First-principles data

With r²SCAN+rVV10, we obtain for ZrLaSb3 [Pbcm, No. 57] a mean Bader charge on lanthanum atoms of 1.52 e, a mean Bader charge on zirconium atoms of 1.33 e and a mean Bader charge on antimony atoms of -0.95 e. With DFT (r2SCAN), we obtain for BaAu4 [C2/m] a mean Bader charge on barium atoms of 1.44 e and a mean Bader charge on gold atoms of -0.36 e. With DFT (r2SCAN), we obtain for PbHg3F8 [Pm-3m] a mean Bader charge on lead atoms of 1.65 e, a mean Bader charge on mercury atoms of 1.36 e and a mean Bader charge on fluorine atoms of -0.72 e. Calculations on Ti3YBa2O8 [P4/mmm, No. 123] with r²SCAN+U yield a mean Bader charge on barium atoms of 1.55 e, a mean Bader charge on yttrium atoms of 2.10 e, a mean Bader charge on titanium atoms of 1.97 e and a mean Bader charge on oxygen atoms of -1.39 e. With r²SCAN+rVV10, we obtain for WTeSe [P-6m2, No. 187] a mean Bader charge on tungsten atoms of 0.94 e, a mean Bader charge on tellurium atoms of -0.33 e and a mean Bader charge on selenium atoms of -0.61 e. Calculations on sarcopside-type Mg3P2O8 with DFT (r2SCAN) yield a mean Bader charge on magnesium atoms of 1.78 e, a mean Bader charge on phosphorus atoms of 3.87 e and a mean Bader charge on oxygen atoms of -1.63 e. With DFT (r2SCAN), we obtain for Ru2Sc3Li [P4/mmm, No. 123] a mean Bader charge on lithium atoms of 0.83 e, a mean Bader charge on scandium atoms of 1.12 e and a mean Bader charge on ruthenium atoms of -2.10 e. Calculations on Au4LaCa2Sr [R-3m, No. 166] with DFT (r2SCAN) yield a mean Bader charge on strontium atoms of 1.35 e, a mean Bader charge on calcium atoms of 1.39 e, a mean Bader charge on lanthanum atoms of 1.51 e and a mean Bader charge on gold atoms of -1.41 e.